At the HSE06-D3(BJ)//r2SCAN+rVV10 with a CCSD(T) cluster correction level, the etch step (*O)3SiCl + HCl(g) → (*O)2SiCl2 + *OH (HCl breaking the Si-O back bond) on low-cristobalite SiO2(101) carrying 4.9 single silanol (≡Si–OH) sites per nm² (supercell cross-section 1.63 nm²) (remark: r2SCAN+rVV10 missed its lab check on barriers) shows an E(TS) − E(adsorbed reactants) of 1.89 eV, a TS energy relative to isolated reactants of 1.55 eV and a reverse barrier height of 0.53 eV. At the RPBE//r2SCAN+rVV10 level, the reaction Si2H6(g) → SiH3* + SiH3* (dissociative adsorption) at the two atoms of one dimer (bare Si and bare Si) on otherwise Cl-terminated Si(001)-(2×1) (periodic surface cell, 2.36 nm²) (remark: r2SCAN+rVV10 missed its lab check on barriers) shows a surface reaction barrier from the adsorbed reactant, E_act of 0.82 eV, an E_TS relative to separated reactants of 0.86 eV, an activation energy of the reverse reaction of 2.40 eV and an overall energy barrier (largest rise from any state to a later one) of 0.86 eV.